Computed values

oxygen vacancy (V_O) in amorphous indium gallium zinc oxide with In:Ga:Zn = 5:1:3, structure 2, 168 atoms per cell by HISS (remark: a learned potential made the glass; not checked against measurements; corrected for the glass's own relaxation) => minimax barrier for long-range diffusion starting at the lowest-energy site, charge state +2 1.97 eV
hydrogen interstitial in low-density a-InGaZnO4 with a density of 5.53 g cm⁻³, structure 2, 168 atoms per cell by HISS (remark: a learned potential made the glass; the activation energy is too high, to judge by measurements) => minimax barrier for long-range diffusion starting at the lowest-energy site, charge state +1 1.32 eV
interstitial H in amorphous In-Ga-Sn-Zn oxide (In:Ga:Sn:Zn = 2:1:1:2), structure 1, 145 atoms per cell by DFT-HSE06 (remark: a learned potential made the glass; the activation energy is too high, to judge by measurements on In-Ga-Zn oxides) => minimax barrier for long-range diffusion starting at the lowest-energy site, charge state +1 1.50 eV
oxygen vacancy (V_O) in amorphous indium gallium zinc oxide with In:Ga:Zn = 3:2:1, structure 6, 174 atoms per cell by HSE06 (relaxed in HSE06) (remark: a learned potential made the glass; not checked against measurements; corrected for the glass's own relaxation) => minimax barrier for long-range diffusion starting at the lowest-energy site, charge state +2 1.73 eV
H_i in a-In-Hf-Zn-O (In:Hf:Zn = 3:1:2), structure 6, 145 atoms per cell by DFT-HSE06 (remark: a learned potential made the glass; the activation energy is too high, to judge by measurements on In-Ga-Zn oxides; corrected for the glass's own relaxation) => minimax barrier for long-range diffusion starting at the lowest-energy site, charge state +1 1.70 eV
H_i in a-In-Ti-O (In:Ti = 5:1), structure 5, 155 atoms per cell by DD-PBE0 (remark: a learned potential made the glass; the activation energy is too high, to judge by measurements on In-Ga-Zn oxides) => minimax barrier for long-range diffusion starting at the lowest-energy site, charge state +1 1.29 eV
interstitial H in amorphous In-W-Zn oxide (In:W:Zn = 3:1:2), 155-atom sample no. 5 by HSE06 (relaxed in HSE06) (remark: a learned potential made the glass; the activation energy is too high, to judge by measurements on In-Ga-Zn oxides) => minimax barrier for long-range diffusion starting at the lowest-energy site, charge state +1 1.29 eV
interstitial H in amorphous In2O3 (in cells of 150 atoms), structure 2, 150 atoms per cell by HISS (remark: a learned potential made the glass; the activation energy is too high, to judge by measurements on In-Ga-Zn oxides) => minimax barrier for long-range diffusion starting at the lowest-energy site, charge state +1 1.48 eV